| Compound | Space group | System | experimental value | Theory | Calculated bandgap energy [eV] |
|---|---|---|---|---|---|
| ordered Sn0.5Ge0.5 | C2/m, #12 | at p = 8 GPa | - | HSEsol | 0.57 |
| ordered Hf0.5Zr0.5B2 | Pmma, #51 | (2,2) superlattice | - | PBEsol | 0.00 |
| CaIrGa3 | I4mm | on the lattice of CaIrSn3 | - | HSE06 | 0.00 |
| intermetallic TaAu5 | C2/m, #12 | +3% equibiaxial strain in (001), other strain components zero | - | r2SCAN | 0.00 |
| KInSe | Cmcm | on the lattice of KAuSe | - | HSE06 | 0.00 |
| ordered Mg0.75Zn0.25Te | P-43m, #215 | - | - | GLLB-SC | 3.16 |
| zinc blende CdS | - | - | band gap 2.4 eV (sphalerite) | PBE0 | 2.70 |
| In2SiGeO6 | P31m, #157 | - | - | r2SCAN | 2.32 |
| intermetallic VRu3 | Pmm2, #25 | - | - | OFR2 | 0.00 |
| rocksaline MgMoN2 | - | under uniaxial strain of +1% in the [0001] direction | - | TPSS | 0.86 |
| titanium germanide (TiGe2) | P6_222, #180 | - | TiGe2 (Fddd): band gap 0 eV (metallic, no gap) | PBEsol+DMFT | 0.00 |
| Ba2Bi2O2S3 | C2/m, #12 | - | - | r²SCAN0 | 3.08 |
| WGe2 | I4/mmm | +2% biaxial strain in the (001) plane, other dimensions held | - | HSE06 | 0.00 |
| calcium zirconium oxide (CaZrO3) | R-3, #148 | - | - | HSE06 | 6.53 |
| zinc blende InSb | F-43m, #216 | - | band gap 0.17 eV (sphalerite, 300 K, direct) | HISS+SOC | 0.49 |
| Ta2TiIr | Fm-3m | - | - | PBEsol | 0.00 |
| NaIn3P2Te2 | P-4m2, #115 | - | - | HISS | 1.53 |
| intermetallic CaGaIn5 | P4/mmm, #123 | - | - | HSE06 | 0.00 |
| MgCd5Te6 | C222 | +1.5% shear strain between [010] and [001] | - | HSE06 | 1.74 |
| Ca3PbS4 | P4/mmm | at 2 GPa | - | MS1 | 1.31 |
| lead titanium oxide (PbTi2O5) | Pmmn, #59 | at p = 1.5 GPa | - | TASK | 3.02 |
| VTiCN | R3m, #160 | at p = 7.5 GPa | - | optB88-vdW | 0.00 |
| BaCaIn2Al2Te8 | P422, #89 | -3% isotropic strain within the (001) plane | - | rSCAN | 0.87 |
| corundum-type Ga2O3 | - | - | band gap 5.1 eV (α, corundum) | PBEsol | 2.70 |